First-principles data

When arsenic on the indium sublattice at the In-core 30° Shockley partial dislocation in indium(III) phosphide in F-43m, No. 216 (Burgers vector 1/6⟨112⟩, line along ⟨110⟩, glide plane (111), core structure: glide set, with its core atoms paired along the line, one defect per 16.7 Å of line) is calculated with r²SCAN (remark: this method missed its lab check in Si), the binding energy to the dislocation in charge state 0 (positive = attractive) is 1.11 eV.
When copper on the zinc sublattice at the Zn-core 30° Shockley partial dislocation in zinc(II) selenide in F-43m, No. 216 (Burgers vector 1/6⟨112⟩, line along ⟨110⟩, glide plane (111), core structure: glide set, unreconstructed, one defect per 16.0 Å of line) is calculated with r²SCAN (remark: this method missed its lab check in Si; includes the potential of a charged line, which depends on the cell), the binding energy to the dislocation in charge state -1 (positive = attractive) is 0.85 eV.
When substitutional Ta on the Si site at the C core of the basal 90° Shockley partial dislocation in silicon carbide in P6_3mc, No. 186 (4H polytype, Burgers vector 1/3⟨1-100⟩, line along ⟨11-20⟩, glide plane (0001), core structure: glide set, with the single-period reconstruction, one defect per 12.3 Å of line) is calculated with dielectric-dependent r²SCAN hybrid on r²SCAN geometries (remark: the same calculation in r2SCAN missed its lab check in Si), the dislocation binding energy with the Fermi level at the middle of the band gap, positive if attractive, defect charge +1 in the bulk and 0 at the dislocation core is 1.62 eV.
When Mn replacing Ga at an edge-type threading dislocation with an a-type Burgers vector in gallium(III) nitride in P6_3mc, No. 186 (Burgers vector 1/3⟨11-20⟩, line along [0001], glide plane (1-100), core structure: 8 ring, one defect per 10.4 Å of line) is calculated with dielectric-dependent r²SCAN hybrid on r²SCAN geometries (remark: the same calculation in r2SCAN missed its lab check in Si; the clean core has a lower form, which was corrected for), the dislocation binding energy with the Fermi level at the middle of the band gap, positive if attractive, defect charge 0 in the bulk and -1 at the dislocation core is 1.53 eV.
When In substituting for Ga at the Ga-core 60° perfect dislocation in gallium(III) phosphide in F-43m, No. 216 (Burgers vector 1/2⟨110⟩, line along ⟨110⟩, glide plane (111), core structure: glide set, with a 5/7 ring and a single period, one defect per 15.4 Å of line) is calculated with dielectric-dependent r²SCAN hybrid on r²SCAN geometries (remark: the same calculation in r2SCAN missed its lab check in Si), the binding energy to the dislocation in charge state 0 (positive = attractive) is 0.42 eV.
We ran r²SCAN on interstitial Ca at the perfect screw dislocation in Si in Fd-3m (Burgers vector 1/2⟨110⟩, line along ⟨110⟩, core structure: glide set, reconstructed with a double period, one defect per 15.4 Å of line) (remark: this method missed its lab check) and found that its binding energy to the dislocation (positive = attractive) at a Fermi level 0.21 eV above the VBM is 2.11 eV and its binding energy to the dislocation (positive = attractive) at a Fermi level 0.57 eV above the VBM is 2.61 eV.
We ran GGA-PBEsol on substitutional Zr on the Ta site at the 1/2⟨111⟩ 71° mixed dislocation in tantalum metal in Im-3m, No. 229 (dislocation with b = 1/2⟨111⟩ lying along ⟨111⟩ in the (110) slip plane, defect–image distance 8.5 Å along the line) (remark: the same calculation in r2SCAN missed its lab check) and found that its binding energy to the dislocation (positive = attractive) is 0.55 eV.
When Y replacing Al at an edge-type threading dislocation with an a-type Burgers vector in aluminum nitride in P6_3mc, No. 186 (Burgers vector 1/3⟨11-20⟩, line along [0001], glide plane (1-100), core structure: 4 ring, one defect per 10.0 Å of line) is calculated with HSE06 on r²SCAN geometries (remark: the same calculation in r2SCAN missed its lab check in Si; the clean core has a lower form, which was corrected for), the binding energy to the dislocation in charge state 0 (positive = attractive) is 3.57 eV.
When Mn substituting for Ge at the 90° Shockley partial in germanium in Fd-3m, No. 227 (Burgers vector 1/6⟨112⟩, line along ⟨110⟩, glide plane (111), core structure: glide set, with the single-period reconstruction, one defect per 16.1 Å of line) is calculated with r²SCAN (remark: this method missed its lab check in Si; the clean core has a lower form, which was corrected for), the dislocation binding energy with the Fermi level at the middle of the band gap, positive if attractive, defect charge -2 in the bulk and -1 at the dislocation core is 1.20 eV, the binding energy to the dislocation in charge state 0 (positive = attractive) is 1.06 eV and the binding energy to the dislocation in charge state -1 (positive = attractive) is 1.09 eV.
When interstitial Mg at the perfect screw dislocation in boron nitride in F-43m, No. 216 (Burgers vector 1/2⟨110⟩, line along ⟨110⟩, lowest-energy core found, one defect per 10.2 Å of dislocation line) is calculated with dielectric-dependent r²SCAN hybrid on r²SCAN geometries (remark: the same calculation in r2SCAN missed its lab check in Si), the dislocation binding energy with the Fermi level at the middle of the band gap, positive if attractive, defect charge +2 in the bulk and 0 at the dislocation core is 7.82 eV.
When In on Cd's site at the Cd core of the 30° Shockley partial in CdTe in F-43m (Burgers vector 1/6⟨112⟩, line along ⟨110⟩, glide plane (111), core structure: glide set, unreconstructed, one defect per 18.5 Å of line) is calculated with r²SCAN (remark: this method missed its lab check in Si; only the best place tried, as it's hardly bound or is repelled; includes the potential of a charged line, which depends on the cell), the binding energy to the dislocation in charge state +1 (positive = attractive) is -0.17 eV.
When interstitial Cu at the perfect screw dislocation in GaAs in F-43m (Burgers vector 1/2⟨110⟩, line along ⟨110⟩, core structure: glide set, reconstructed with a double period, one defect per 16.0 Å of line) is calculated with dielectric-dependent r²SCAN hybrid on r²SCAN geometries (remark: the same calculation in r2SCAN missed its lab check in Si; the core shifts or is rebuilt, so it depends on the defects' spacing), the binding energy to the dislocation in charge state +1 (positive = attractive) is 1.00 eV.
When C_i at the 1/2⟨110⟩ 60° dislocation in gold in Fm-3m, No. 225 (dislocation with b = 1/2⟨110⟩ lying along ⟨110⟩ in the (111) slip plane, defect–image distance 8.7 Å along the line) is calculated with GGA-PBEsol (remark: the same calculation in r2SCAN missed its lab check in other metals), the binding energy to the dislocation (positive = attractive) is 0.53 eV.
When Cu interstitial at the As core of the perfect 60° dislocation in aluminum arsenide in F-43m, No. 216 (Burgers vector 1/2⟨110⟩, line along ⟨110⟩, glide plane (111), core structure: glide set, with a 5/7 ring and a single period, one defect per 16.1 Å of line) is calculated with r²SCAN (remark: this method missed its lab check in Si; includes the potential of a charged line, which depends on the cell), the binding energy to the dislocation in charge state +1 (positive = attractive) is 1.26 eV and the binding energy to the dislocation in charge state -1 (positive = attractive) is 2.20 eV.